Calculated properties

compound & symmetry & case & method & remark & result & experiment \\
\hline
orthorhombic Fe2 Pt6 V1 & Fmmm & - & DFT (PBEsol) & doubtful & N(E) within ~0.4 eV of E$_{F}$ 0.738 states/eV per atom; DOS spin polarization near E$_{F}$ -26.50 %; maximum spin magnetic moment on a single atom 2.777 μB & - \\
Hf3Zr3CoAl2 & P-62m & - & r2SCAN meta-GGA & - & formation energy from the elements -0.3 eV atom⁻¹ & - \\
monoclinic Mn1 Pt1 Se4 & C2/m & - & r2SCAN+rVV10 & not the ground state & net magnetization 0.5 μB per atom & - \\
orthorhombic Hf1 O8 Ru1 W2 & Cmm2 & (010) facet, 6.9 Å thick film & DFT (PBEsol) & - & surface energy γ 1.2 J/m^2 & - \\
cubic Cr6 Ir1 Rh1 & Pm$\bar{3}$ & - & RPA@r2SCAN & - & ΔH$_{mix}$ relative to Cr$_{3}$Ir (Pm$\bar{3}$n) and Cr$_{3}$Rh (Pm$\bar{3}$n) 1.332 meV/atom & - \\
Rh3Ga & Pmmn & - & PET-OMat-S (machine-learned potential) & - & formation energy from the elements -0.3 eV atom⁻¹ & - \\
N2 Sr1 Ti1 & - & (100) film, with a thickness of about 10 Å & HSE06 hybrid DFT & - & calculated E$_{g}$ 2.4 eV & - \\
BaPdSbO6 & P312 & - & r2SCAN meta-GGA & - & elastic constant C$_{33}$ 109.6 GPa; elastic constant C$_{44}$ 33.09 GPa; Poisson's ratio (Voigt–Reuss–Hill average) 0.332; polycrystalline P-wave velocity 5.092 km s⁻¹; polycrystalline shear wave velocity 2.554 km s⁻¹; Debye temperature derived from elastic moduli 342.0 K & - \\
CdMo11Ir4 & Immm & close pair & r2SCAN meta-GGA & doubtful & pair binding energy (negative = bound) -0.595 eV & - \\
tetragonal Pd5 Si1 Sn1 & P4/mmm & neutral missing Sn atom (VSn), 28-atom supercell & r2SCAN+rVV10 & - & N(E) within ~0.4 eV of E$_{F}$ 0.356 states/eV per atom & - \\
tetragonal Al1 Au1 & P4/nmm & (001) facet, 10.5 Å thick film & rMS-RPBEl & doubtful: it includes the strain energy of another functional's geometry & surface energy γ 0.9 J/m^2 & - \\
tetragonal Nb1 Sb1 Si1 & P4/nmm & (101) facet, 9.9 Å thick film & HISS & doubtful: it includes the strain energy of another functional's geometry & surface energy γ 1.9 J/m^2 & - \\
SnInS2Br & P21/m & sheet, 1 layer & MS0 & - & IP 6.4 eV & - \\
Ir2 Mo1 & - & (001) film, thickness ≈ 11 Å, indexed as {0001} in the underlying hexagonal cell, Ni substituted for the outermost Ir & r2SCAN meta-GGA & - & WF 4.6 eV & - \\
tetragonal Pd9 Pt1 Sn2 & P4/mmm & In substituting for Sn (InSn), 1-in-4 replacement & HSE06 hybrid DFT & doubtful: it includes the strain energy of another functional's geometry & substitution energy E$_{sub}$ 0.1 eV & - \\
tetragonal Cd1 Dy2 Pd2 & P4/mbm & (100) facet, 3.8 Å thick film & DFT (PBEsol) & - & net magnetization 1.9 μB per atom & - \\
hexagonal Mo1 P3 Ta1 W1 & P$\bar{6}$m2 & Nb substituting for Ta (NbTa) (site 1 of 2), 1-in-6 replacement & rev-vdW-DF2 & - & N(E) within ~0.4 eV of E$_{F}$ 0.435 states/eV per atom & - \\
hexagonal B1 Pt2 & P6$_{3}$/mmc & Cd substituting for Pt (CdPt), 1-in-16 replacement & HSE06 hybrid DFT & - & N(E) within ~0.4 eV of E$_{F}$ 0.332 states/eV per atom & - \\
chalcopyrite ZnSiP2 & I-42d & Ru substituting for Si, 6.25% Ru & DD-r2SCANH & - & calculated width of the largest electronic gap close to E$_{F}$ 1.644 eV; calculated highest occupied to lowest unoccupied eigenvalue gap 1.644 eV & undoped ZnSiP2 (chalcopyrite, I-42d): band gap 2.07 eV \\
monoclinic Al2 B4 Mo3 Ni1 & Cm & - & r2SCAN meta-GGA & - & volume per atom 11 Å3/atom & - \\
tetragonal Cd4 Mn1 S4 Se1 & I$\bar{4}$ & (100) facet, 9.2 Å thick film & HISS & - & IP 6.4 eV & - \\
rhombohedral Al2 Ga1 N5 Sc2 & R3m & Cd substituting for Al (CdAl) (site 2 of 2), 1-in-8 replacement & HSE06 hybrid DFT & - & calculated width of the largest electronic gap close to E$_{F}$ 1.911 eV; calculated highest occupied to lowest unoccupied eigenvalue gap 0.000 eV; cell spin magnetic moment 1 μB; maximum spin magnetic moment on a single atom 0.106 μB & - \\
Heusler TiNi$_{2}$Ga & - & (110) facet, 8.2 Å thick film & r2SCAN meta-GGA & - & WF 4.3 eV & - \\
orthorhombic Ca1 O6 Pb1 Sn2 & Amm2 & neutral missing O atom (VO) (site 2 of 4), 30 atoms per supercell, pure elements as reference & mBEEF & doubtful: it includes the strain energy of another functional's geometry & formation enthalpy 3.4 eV & - \\